Calculated properties

- orthorhombic AgIr (space group Cmmm, No. 65): PBEsol crystal density 16.23 g/cm3, mean nearest-neighbour distance 2.703 Å, unit-cell parameter a 2.724 Å, cell length b 4.670 Å, c lattice constant 4.828 Å, average of the 10 shortest interatomic distances from the Ir site 2.735 Å
- tetragonal SnCuAl2 (space group P4mm, No. 99): PBEsol crystal density 5.670 g/cm3, mean nearest-neighbour distance 2.715 Å, unit-cell parameter a 2.993 Å, c lattice constant 7.724 Å, Al-site bond distance averaged over the first neighbor shell 2.930 Å
- orthorhombic SrTiO3 (strontium titanium trioxide) (space group Imma, No. 74): PBEsol crystal density 5.161 g/cm3, mean nearest-neighbour distance 2.080 Å, unit-cell parameter a 5.504 Å, cell length b 7.775 Å, c lattice constant 5.518 Å, average of the 6 shortest interatomic distances from the Ti site 1.952 Å [observed: SrTiO3 (isometric, Pm-3m): density = 5.13 g/cm³ (single crystal)]
- cubic BeTe (beryllium telluride) (space group Fm-3m, No. 225): PBE crystal density 5.910 g/cm3, mean nearest-neighbour distance 2.677 Å, unit-cell parameter a 5.355 Å, minimum pair distance r_min around Be sites 2.677 Å [observed: BeTe (zincblende, F-43m): density = 5.09 g/cm³ (calculated density)]